{"formula": "Y2PtIn(110)", "sg": "P4/mmm", "case": "7.5 Å film", "xc": "HSE06", "remark": "doubtful", "D(E) averaged from about 0.2 eV below to about 0.2 eV above E_F [states/eV per atom]": 0.789}